At the r²SCAN+rVV10 level, C₂₀H₁₄SSe in P1̄ shows a 2p-projected electron count per C site in the occupied bands of 3.1, a 1s-projected electron count per H site in the occupied bands of 0.7, a VBM-referenced center of mass of the occupied H 1s partial DOS of -5.68 eV, a 4p-projected electron count per Se site in the occupied bands of 4.0, a VBM-referenced center of mass of the occupied Se 4p partial DOS of -2.10 eV and a 3p-projected electron count per S site in the occupied bands of 4.3. According to r2SCAN, Bi2MoO6 in Pbca has a 6s-projected electron count per Bi site in the occupied bands of 1.8, a VBM-referenced center of mass of the occupied Bi 6s partial DOS of -7.94 eV, a 6p-projected electron count per Bi site in the occupied bands of 1.3, a VBM-referenced center of mass of the occupied Bi 6p partial DOS of -3.32 eV, a 4d-projected electron count per Mo site in the occupied bands of 3.3 and a VBM-referenced center of mass of the occupied Mo 4d partial DOS of -4.36 eV. According to r²SCAN+U, Ba₃Mn₂MoO₉ in P3̄m1 has a 2p-projected electron count per O site in the occupied bands of 5.1 and a centroid of the occupied O 2p PDOS (E_F = 0) of -3.26 eV. According to r2SCAN, FeRhIr in I4mm has a 3d-projected electron count per Fe site in the occupied bands of 6.5, a centroid of the occupied Fe 3d PDOS (E_F = 0) of -3.63 eV, a 4d-projected electron count per Rh site in the occupied bands of 8.3, a centroid of the occupied Rh 4d PDOS (E_F = 0) of -3.05 eV, a 5d-projected electron count per Ir site in the occupied bands of 7.9 and a centroid of the occupied Ir 5d PDOS (E_F = 0) of -3.60 eV. At the r2SCAN level, SrIrSb in Pnma shows a 5d-projected electron count per Ir site in the occupied bands of 8.4, a centroid of the occupied Ir 5d PDOS (E_F = 0) of -2.17 eV, a 5s-projected electron count per Sb site in the occupied bands of 1.7, a centroid of the occupied Sb 5s PDOS (E_F = 0) of -9.98 eV, a 5p-projected electron count per Sb site in the occupied bands of 3.7 and a centroid of the occupied Sb 5p PDOS (E_F = 0) of -3.50 eV. According to r2SCAN, ScRhIn₂ in I4/mmm has a 3d-projected electron count per Sc site in the occupied bands of 1.8, a centroid of the occupied Sc 3d PDOS (E_F = 0) of -2.19 eV, a 4d-projected electron count per Rh site in the occupied bands of 8.4, a centroid of the occupied Rh 4d PDOS (E_F = 0) of -2.59 eV, a 5s-projected electron count per In site in the occupied bands of 1.1 and a centroid of the occupied In 5s PDOS (E_F = 0) of -5.78 eV. At the r²SCAN+rVV10 level, K2CuGeBr5 in Cmc21 shows a 4p-projected electron count per Ge site in the occupied bands of 1.6, a 4p-projected electron count per Br site in the occupied bands of 5.5 and a VBM-referenced center of mass of the occupied Br 4p partial DOS of -3.54 eV. At the r2SCAN level, UFeB₄ in Pbam shows a 6d-projected electron count per U site in the occupied bands of 2.8, a centroid of the occupied U 6d PDOS (E_F = 0) of -4.53 eV, a 5f-projected electron count per U site in the occupied bands of 2.8, a centroid of the occupied U 5f PDOS (E_F = 0) of -1.09 eV, a 3d-projected electron count per Fe site in the occupied bands of 6.7 and a centroid of the occupied Fe 3d PDOS (E_F = 0) of -2.22 eV. According to r2SCAN, Ti5CoSb2 in I4/mcm has a 3d-projected electron count per Ti site in the occupied bands of 3.0, a centroid of the occupied Ti 3d PDOS (E_F = 0) of -1.55 eV, a 3d-projected electron count per Co site in the occupied bands of 7.8, a centroid of the occupied Co 3d PDOS (E_F = 0) of -2.18 eV, a 5s-projected electron count per Sb site in the occupied bands of 1.5 and a centroid of the occupied Sb 5s PDOS (E_F = 0) of -10.46 eV. According to r²SCAN+rVV10, C₁₃H₁₁CoNO₆ in P1̄ has a 2p-projected electron count per C site in the occupied bands of 2.5, a VBM-referenced center of mass of the occupied C 2p partial DOS of -5.68 eV, a 2p-projected electron count per O site in the occupied bands of 4.8 and a VBM-referenced center of mass of the occupied O 2p partial DOS of -4.75 eV. At the r²SCAN+U level, BaFeMo₂O₈ in C2/m shows a 5p-projected electron count per Ba site in the occupied bands of 5.9, a VBM-referenced center of mass of the occupied Ba 5p partial DOS of -12.54 eV, a 3d-projected electron count per Fe site in the occupied bands of 6.1, a VBM-referenced center of mass of the occupied Fe 3d partial DOS of -3.51 eV, a 4d-projected electron count per Mo site in the occupied bands of 3.4 and a VBM-referenced center of mass of the occupied Mo 4d partial DOS of -5.76 eV. According to r2SCAN, Y₂PdGa₁₂ in P4/nbm has a 4p-projected electron count per Ga site in the occupied bands of 2.1 and a centroid of the occupied Ga 4p PDOS (E_F = 0) of -3.91 eV. At the r2SCAN level, Ti₆C₄Bi in Cmcm shows a 3d-projected electron count per Ti site in the occupied bands of 2.8, a centroid of the occupied Ti 3d PDOS (E_F = 0) of -2.72 eV, a 2p-projected electron count per C site in the occupied bands of 3.4, a centroid of the occupied C 2p PDOS (E_F = 0) of -3.37 eV, a 6s-projected electron count per Bi site in the occupied bands of 1.6 and a centroid of the occupied Bi 6s PDOS (E_F = 0) of -12.31 eV. At the r2SCAN level, CrAsTe in P2₁3 shows a 3d-projected electron count per Cr site in the occupied bands of 4.8, a VBM-referenced center of mass of the occupied Cr 3d partial DOS of -1.78 eV, a 4s-projected electron count per As site in the occupied bands of 1.7, a VBM-referenced center of mass of the occupied As 4s partial DOS of -10.29 eV, a 4p-projected electron count per As site in the occupied bands of 3.7 and a VBM-referenced center of mass of the occupied As 4p partial DOS of -2.39 eV. At the r2SCAN level, Zr₂Ni₂In in P4/mbm shows a 5p-projected electron count per In site in the occupied bands of 2.5 and a centroid of the occupied In 5p PDOS (E_F = 0) of -2.80 eV. At the r²SCAN+U level, ZnFeVO₄ in C2/m shows a 3d-projected electron count per Zn site in the occupied bands of 9.9, a VBM-referenced center of mass of the occupied Zn 3d partial DOS of -6.01 eV, a 3d-projected electron count per Fe site in the occupied bands of 5.7, a VBM-referenced center of mass of the occupied Fe 3d partial DOS of -6.97 eV, a 3d-projected electron count per V site in the occupied bands of 3.1 and a VBM-referenced center of mass of the occupied V 3d partial DOS of -2.57 eV. According to r2SCAN, Ba3Ge2Si in Pnma has a 3p-projected electron count per Si site in the occupied bands of 3.2 and a centroid of the occupied Si 3p PDOS (E_F = 0) of -2.71 eV. According to r2SCAN, Sr2PrSbO6 in P21/c has a 2p-projected electron count per O site in the occupied bands of 5.1 and a VBM-referenced center of mass of the occupied O 2p partial DOS of -1.47 eV. According to r2SCAN, Sr₂IrPt₃As₄ in P4̄m2 has a 5d-projected electron count per Ir site in the occupied bands of 8.1, a centroid of the occupied Ir 5d PDOS (E_F = 0) of -2.74 eV, a 5d-projected electron count per Pt site in the occupied bands of 8.9, a centroid of the occupied Pt 5d PDOS (E_F = 0) of -3.87 eV, a 4s-projected electron count per As site in the occupied bands of 1.7 and a centroid of the occupied As 4s PDOS (E_F = 0) of -11.82 eV. At the r2SCAN level, Nb₆FeAl₂ in P6̄2m shows a 4d-projected electron count per Nb site in the occupied bands of 4.2, a centroid of the occupied Nb 4d PDOS (E_F = 0) of -1.93 eV, a 3d-projected electron count per Fe site in the occupied bands of 6.8, a centroid of the occupied Fe 3d PDOS (E_F = 0) of -2.24 eV, a 3p-projected electron count per Al site in the occupied bands of 2.2 and a centroid of the occupied Al 3p PDOS (E_F = 0) of -2.39 eV. According to r2SCAN, CoRuIr₆ in P4/mmm has a 3d-projected electron count per Co site in the occupied bands of 7.6, a centroid of the occupied Co 3d PDOS (E_F = 0) of -2.78 eV, a 4d-projected electron count per Ru site in the occupied bands of 7.2, a centroid of the occupied Ru 4d PDOS (E_F = 0) of -3.49 eV, a 5d-projected electron count per Ir site in the occupied bands of 7.8 and a centroid of the occupied Ir 5d PDOS (E_F = 0) of -3.79 eV. According to r2SCAN, BaRh2Sn2 in P21/c has a 5p-projected electron count per Sn site in the occupied bands of 2.8 and a centroid of the occupied Sn 5p PDOS (E_F = 0) of -2.78 eV. According to r2SCAN, Y₃PdCu₂ in P4/mmm has a 4d-projected electron count per Y site in the occupied bands of 2.2, a centroid of the occupied Y 4d PDOS (E_F = 0) of -2.11 eV, a 4d-projected electron count per Pd site in the occupied bands of 9.3, a centroid of the occupied Pd 4d PDOS (E_F = 0) of -3.44 eV, a 3d-projected electron count per Cu site in the occupied bands of 9.7 and a centroid of the occupied Cu 3d PDOS (E_F = 0) of -3.14 eV. According to r2SCAN, Cu2MgSiSe2S2 in C2 has a 3d-projected electron count per Cu site in the occupied bands of 9.8, a VBM-referenced center of mass of the occupied Cu 3d partial DOS of -1.68 eV, a 3p-projected electron count per Si site in the occupied bands of 2.2, a 4p-projected electron count per Se site in the occupied bands of 4.9, a VBM-referenced center of mass of the occupied Se 4p partial DOS of -3.57 eV and a 3p-projected electron count per S site in the occupied bands of 4.9. At the r2SCAN level, RbYTe₂O₈ in C2/c shows a 5p-projected electron count per Te site in the occupied bands of 1.3, a VBM-referenced center of mass of the occupied Te 5p partial DOS of -5.19 eV, a 2p-projected electron count per O site in the occupied bands of 5.0 and a VBM-referenced center of mass of the occupied O 2p partial DOS of -2.11 eV. At the r2SCAN level, Sr₂Zn₄InSi₃ in P4̄m2 shows a 3p-projected electron count per Si site in the occupied bands of 3.9 and a centroid of the occupied Si 3p PDOS (E_F = 0) of -2.85 eV. According to r2SCAN, SrAg₂In in Pnma has a 4d-projected electron count per Ag site in the occupied bands of 9.8, a centroid of the occupied Ag 4d PDOS (E_F = 0) of -5.07 eV, a 5s-projected electron count per In site in the occupied bands of 1.5, a centroid of the occupied In 5s PDOS (E_F = 0) of -5.76 eV, a 5p-projected electron count per In site in the occupied bands of 3.0 and a centroid of the occupied In 5p PDOS (E_F = 0) of -2.09 eV. At the r2SCAN level, Zr₃Rh₄Ge₄ in Immm shows a 4d-projected electron count per Zr site in the occupied bands of 3.0, a centroid of the occupied Zr 4d PDOS (E_F = 0) of -2.51 eV, a 4d-projected electron count per Rh site in the occupied bands of 8.3, a centroid of the occupied Rh 4d PDOS (E_F = 0) of -2.95 eV, a 4s-projected electron count per Ge site in the occupied bands of 1.3 and a centroid of the occupied Ge 4s PDOS (E_F = 0) of -9.56 eV. According to r2SCAN, Sc₃RhZn₂ in Cmmm has a 3d-projected electron count per Sc site in the occupied bands of 2.0, a centroid of the occupied Sc 3d PDOS (E_F = 0) of -1.90 eV, a 4d-projected electron count per Rh site in the occupied bands of 8.4, a centroid of the occupied Rh 4d PDOS (E_F = 0) of -2.78 eV, a 3d-projected electron count per Zn site in the occupied bands of 9.9 and a centroid of the occupied Zn 3d PDOS (E_F = 0) of -7.32 eV. At the r²SCAN+rVV10 level, Ca4Sb3 in Pbam shows a 5s-projected electron count per Sb site in the occupied bands of 1.8, a VBM-referenced center of mass of the occupied Sb 5s partial DOS of -8.54 eV, a 5p-projected electron count per Sb site in the occupied bands of 4.8 and a VBM-referenced center of mass of the occupied Sb 5p partial DOS of -1.72 eV. At the r²SCAN+rVV10 level, C₁₂H₁₅CuN₃O₅ in P1̄ shows a 2p-projected electron count per C site in the occupied bands of 2.5, a VBM-referenced center of mass of the occupied C 2p partial DOS of -5.81 eV, a 2p-projected electron count per O site in the occupied bands of 4.7 and a VBM-referenced center of mass of the occupied O 2p partial DOS of -4.23 eV. According to r2SCAN, HfZrRh₂Sb₂ in Pm has a 5d-projected electron count per Hf site in the occupied bands of 2.9, a VBM-referenced center of mass of the occupied Hf 5d partial DOS of -2.37 eV, a 4d-projected electron count per Zr site in the occupied bands of 3.0, a VBM-referenced center of mass of the occupied Zr 4d partial DOS of -2.22 eV, a 4d-projected electron count per Rh site in the occupied bands of 8.4 and a VBM-referenced center of mass of the occupied Rh 4d partial DOS of -2.84 eV.